{"formula": "amorphous HfO2 with 6.7 OH per nm²", "case": "tetrakis(tert-butoxo)hafnium adsorbed on a full inhibitor layer of acetic acid (bound by AcOH + OH* → C2H3O2* + H2O; 6.7 per nm²), less one molecule per cell,, 1.19 nm² cell", "xc": "transition-state theory on r2SCAN+rVV10", "remark": "not checked against measurements; crowded by its periodic images; one patch of a glass that a learned potential made; with estimated vibrations", "Arrhenius desorption activation energy of the intact molecule at 250 °C [eV]": 1.12, "log₁₀ of the Arrhenius prefactor for desorption of the intact molecule, in s⁻¹, at 250 °C": 22.2, "log10[k_des,mol (s⁻¹)] at 150 °C": 8.9, "log10[k_des,mol (s⁻¹)] at 250 °C": 11.4}
{"formula": "amorphous Si3N4 film surface with NH2 and NH site densities of 4.3 and 4.3 nm⁻², respectively", "case": "Hf(NO3)4 adsorbed on a full inhibitor layer of acetylacetone (enol) (bound by Hacac + NH2* → C5H7O2* + NH3; 3.4 per nm²), in-plane cell area 1.16 nm²", "xc": "transition-state theory on rev-vdW-DF2//r2SCAN+rVV10", "remark": "not checked against measurements; one patch of a glass that a learned potential made; the slab has a lower form; with estimated vibrations", "Arrhenius desorption activation energy of the intact molecule at 250 °C [eV]": 1.36, "log10[k_des,mol (s⁻¹)] at 150 °C": 4.3, "log10[k_des,mol (s⁻¹)] at 250 °C": 7.4, "log10[k_des,mol (s⁻¹)] at 350 °C": 9.5}
{"formula": "OH-terminated amorphous SiO2 (4.1 OH nm⁻²)", "case": "HfI4 adsorbed on a full inhibitor layer of trimethoxy(propyl)silane (bound by Si(nPr)(OMe)3 + H* → SiC5H13O2* + CH4O; 2.8 per nm²), less one molecule per cell,, in-plane cell area 1.45 nm²", "xc": "transition-state theory on ωB97M-V//r2SCAN+rVV10", "remark": "not checked against measurements; one patch of a glass that a learned potential made; the slab has a lower form; with estimated vibrations", "Arrhenius desorption activation energy of the intact molecule at 250 °C [eV]": 1.72, "log10[k_des,mol (s⁻¹)] at 150 °C": -2.4, "log10[k_des,mol (s⁻¹)] at 250 °C": 1.6, "log10[k_des,mol (s⁻¹)] at 350 °C": 4.2}
{"formula": "OH-terminated amorphous Al2O3 (7.2 OH nm⁻²)", "case": "tricarbonyl(trimethylenemethane)ruthenium adsorbed, in-plane cell area 1.11 nm²", "xc": "transition-state theory on rev-vdW-DF2//r2SCAN+rVV10", "remark": "not checked against measurements; one patch of a glass that a learned potential made; the slab has a lower form", "Arrhenius desorption activation energy of the intact molecule at 250 °C [eV]": 0.56, "log10[k_des,mol (s⁻¹)] at 150 °C": 10.7, "log10[k_des,mol (s⁻¹)] at 250 °C": 12.0, "log10[k_des,mol (s⁻¹)] at 350 °C": 12.9}
{"formula": "bare Ru(0001)", "case": "(cyclopentadienyl)tris(dimethylamido)hafnium adsorbed on a full inhibitor layer of benzenethiol (bound by PhSH → C6H5* + S* + ½ H2; 1.9 per nm²), less one molecule per cell,, 1.57 nm² cell", "xc": "transition-state theory on rev-vdW-DF2//r2SCAN+rVV10", "remark": "not checked against measurements; with estimated vibrations", "Arrhenius desorption activation energy of the intact molecule at 250 °C [eV]": 1.94, "log10[k_des,mol (s⁻¹)] at 150 °C": 0.8, "log10[k_des,mol (s⁻¹)] at 250 °C": 5.2, "log10[k_des,mol (s⁻¹)] at 350 °C": 8.2}
{"formula": "bare TiN(100)", "case": "diethyl sulfide adsorbed, 1.16 nm² cell", "xc": "transition-state theory on r2SCAN+rVV10", "remark": "not checked against measurements", "Arrhenius desorption activation energy of the intact molecule at 250 °C [eV]": 0.97, "log₁₀ of the Arrhenius prefactor for desorption of the intact molecule, in s⁻¹, at 250 °C": 16.8, "log10[k_des,mol (s⁻¹)] at 150 °C": 5.2, "log10[k_des,mol (s⁻¹)] at 250 °C": 7.4, "log10[k_des,mol (s⁻¹)] at 350 °C": 8.9, "log10[k_des,mol (s⁻¹)] at 450 °C": 10.0}
{"formula": "OH-terminated amorphous Ta2O5 (4.7 OH nm⁻²)", "case": "bis(ethylcyclopentadienyl)ruthenium adsorbed on a full inhibitor layer of acetylacetone (enol) (bound by Hacac + OH* → C5H7O2* + H2O; 3.1 per nm²), less one molecule per cell,, in-plane cell area 1.27 nm²", "xc": "transition-state theory on rev-vdW-DF2//r2SCAN+rVV10", "remark": "not checked against measurements; one patch of a glass that a learned potential made; the slab has a lower form; with estimated vibrations", "Arrhenius desorption activation energy of the intact molecule at 250 °C [eV]": 0.86, "log10[k_des,mol (s⁻¹)] at 150 °C": 8.0, "log10[k_des,mol (s⁻¹)] at 250 °C": 10.0, "log10[k_des,mol (s⁻¹)] at 350 °C": 11.3}
{"formula": "clean tungsten (110) surface", "case": "MoO2Cl2 adsorbed on a full inhibitor layer of bis(dimethylamino)dimethylsilane (bound by SiMe2(NMe2)2 → SiC4H12N* + C2H6N*; 1.3 per nm²), less one molecule per cell,, in-plane cell area 1.48 nm²", "xc": "transition-state theory on rev-vdW-DF2//r2SCAN+rVV10", "remark": "not checked against measurements; with estimated vibrations", "Arrhenius desorption activation energy of the intact molecule at 400 °C [eV]": 3.88, "log10[k_des,mol (s⁻¹)] at 250 °C": -19.4, "log10[k_des,mol (s⁻¹)] at 400 °C": -11.0, "log10[k_des,mol (s⁻¹)] at 550 °C": -5.8}
{"formula": "clean copper (111) surface", "case": "tricarbonyl(trimethylenemethane)ruthenium adsorbed on a full inhibitor layer of methanethiol (bound by MeSH → CH3S* + ½ H2; 6.1 per nm²), less one molecule per cell,, in-plane cell area 1.48 nm²", "xc": "transition-state theory on optB88-vdW//r2SCAN+rVV10", "remark": "not checked against measurements; with estimated vibrations", "Arrhenius desorption activation energy of the intact molecule at 250 °C [eV]": 0.82, "log10[k_des,mol (s⁻¹)] at 150 °C": 7.8, "log10[k_des,mol (s⁻¹)] at 250 °C": 9.7, "log10[k_des,mol (s⁻¹)] at 350 °C": 10.9}
{"formula": "bare Mo(110)", "case": "Mo(CO)6 adsorbed on a full inhibitor layer of methanesulfonic acid (bound by MeSO3H → CH3SO3* + ½ H2; 5.9 per nm²), 1.54 nm² cell", "xc": "transition-state theory on r2SCAN+rVV10", "remark": "not checked against measurements; with estimated vibrations", "Arrhenius desorption activation energy of the intact molecule at 250 °C [eV]": 0.38, "log₁₀ of the Arrhenius prefactor for desorption of the intact molecule, in s⁻¹, at 250 °C": 16.4, "log10[k_des,mol (s⁻¹)] at 150 °C": 11.9, "log10[k_des,mol (s⁻¹)] at 250 °C": 12.8}
{"formula": "Cu2O(100) model of the Cu native oxide, with 5.6 bridging OH sites per nm²", "case": "tetrakis(dimethylamido)titanium adsorbed, in-plane cell area 1.43 nm²", "xc": "transition-state theory on optB88-vdW//r2SCAN+rVV10", "remark": "not checked against measurements", "Arrhenius desorption activation energy of the intact molecule at 250 °C [eV]": 1.11, "log10[k_des,mol (s⁻¹)] at 150 °C": 5.6, "log10[k_des,mol (s⁻¹)] at 250 °C": 8.2, "log10[k_des,mol (s⁻¹)] at 350 °C": 9.9, "log10[k_des,mol (s⁻¹)] at 450 °C": 11.1}
{"formula": "bare Rh(111)", "case": "MoCl5 adsorbed, 0.99 nm² cell", "xc": "transition-state theory on optB88-vdW//r2SCAN+rVV10", "remark": "not checked against measurements; its electronic state is in doubt; r2SCAN+rVV10's magnetism here may be an artefact", "Arrhenius desorption activation energy of the intact molecule at 250 °C [eV]": 4.13, "log10[k_des,mol (s⁻¹)] at 150 °C": -30.9, "log10[k_des,mol (s⁻¹)] at 250 °C": -21.5, "log10[k_des,mol (s⁻¹)] at 350 °C": -15.2, "log10[k_des,mol (s⁻¹)] at 450 °C": -10.6}